Computed values

[PET-OMat-S (machine-learned potential)] SrIr [Pnma]: ΔH_f = -0.26 eV atom⁻¹